Computed values

TiGaB (P-6m2) (ε_biax = +1% in the (0001) plane, all other strains zero) was studied in r²SCAN, where its lowest optical phonon at the zone centre (negative if imaginary) equals 95.72 cm⁻¹.

Within HSE, Zr2CoNi (P21/m) (+0.5% biaxial strain parallel to (001)) is found to have a volume of 16 Å³ per atom.

Within r²SCAN, K2GeClBr3 (Immm) is found to have a lowest optical phonon at the zone centre (negative if imaginary) of -104.8 cm⁻¹.

Within r²SCAN, Ti6O (P-31m) (-1% biaxial strain parallel to (11-20)) (remark: without LO-TO splitting) is found to have a highest zone-center phonon frequency of 516 cm⁻¹.